Within r²SCAN with half a core hole, an O atom (neighbours Ga at 1.83 Å (which has 4 O), Zn at 1.98 Å (4 O), In at 2.18 Å (3 O); 3.72 Å from the defect) at an O vacancy (charge 0; the missing O was bonded to 3 In; nearest metals In at 1.9 Å, In at 2.0 Å, In at 3.0 Å, Zn at 3.3 Å and In at 3.6 Å) in low-density non-crystalline InGaZnO₄ (mass density 4.75 g/cm³) (1 eV broadening, energies calibrated against the measured ZnO peak) (remark: such values missed their lab check; a learned potential made the glass) is found to have a rising-edge energy at 0.25 Mb in the O K-edge absorption spectrum of 531.20 eV, a centre of gravity of the oxygen K-edge X-ray absorption spectrum over 528–548 eV of 538.55 eV, an oxygen K-edge absorption peak energy (1st of 4 peaks) of 534.7 eV, an E_peak (O K-edge XAS, 2nd of 4 peaks) of 536.0 eV, an O K-edge absorption peak energy (3rd of 4 peaks) of 538.6 eV and an O K-edge XANES peak energy (peak 4 of 4) of 542.2 eV.